Calculated properties

Within r2SCAN meta-GGA, hexagonal intermetallic SrCu2Au3 [P6/mmm] is found to have an optical reflectivity R at 450 nm of 50 %, an optical reflectivity R at 550 nm of 55 %, an optical reflectivity R at 633 nm of 69 % and an optical reflectivity R at 650 nm of 73 %.

ScZrRh6 [P4/mmm] was studied in r2SCAN meta-GGA, where its shear modulus G equals 106 GPa, its E equals 273 GPa, its Poisson's ratio ν equals 0.29, its ρ equals 10.4 g/cm³, its bulk modulus equals 217 GPa and its AU equals 0.61.

Within r2SCAN+rVV10, monoclinic C7H9N3S [P21/c] is found to have a mean atomic volume of 9.7 Å³ per atom.

tetragonal RuBiAsO [P4/nmm] was studied in r2SCAN meta-GGA, where its bare Drude plasma energy equals 2.83 eV, its smallest principal Drude plasma energy ħω_p equals 1.44 eV, its position of the lowest plasmon resonance equals 10.21 eV, its solar absorptivity of the opaque material equals 57 %, its daylight transmission at 10 nm thickness equals 25 % and its bandwidth of hyperbolic dispersion equals 0.09 eV.

Within r2SCAN+rVV10, Cs3LaNp2Te6 [C2/m] is found to have a Np-projected spin moment magnitude from a calculation with spin-orbit coupling of 3.72 Bohr magnetons.

hexagonal intermetallic VCrIr6 [P-6m2] was studied in r2SCAN meta-GGA, where its electronic DOS at the Fermi energy equals 0.57 per eV per atom.

trigonal Sr3NiOs2O9 (strontium nickel osmium oxide) [P-3m1] was studied in r2SCAN+U, where its Ni-projected spin moment magnitude from a calculation with spin-orbit coupling equals 1.73 Bohr magnetons and its Os-projected spin moment magnitude from a calculation with spin-orbit coupling equals 1.13 Bohr magnetons.

Within r2SCAN + spin-orbit coupling, hexagonal intermetallic Mg3CoPd2In3 [P-62m] is found to have a cobalt orbital moment m_orb for S ∥ c of 0.091 Bohr magnetons and a Co orbital moment for magnetization along the a axis of 0.086 Bohr magnetons.

Within r2SCAN meta-GGA, tetragonal intermetallic La2YAg [P4mm] is found to have a mean atomic volume of 31.2 Å³ per atom.

Within r2SCAN meta-GGA, tetragonal Li3PuN3 (lithium plutonium nitride) [I4/mmm] is found to have a net spin moment with SOC of 0.94 μB per formula unit.

monoclinic CsVOCl4 [C2] was studied in r2SCAN+rVV10, where its energy above the hull (EAH) equals 0.0 meV/atom, its cohesion energy equals 3.90 eV atom⁻¹ and its ρ equals 3.10 g/cm³.

Cu5Ag3 [P4/mmm] was studied in r2SCAN meta-GGA, where its electronic DOS at the Fermi energy equals 0.29 per eV per atom.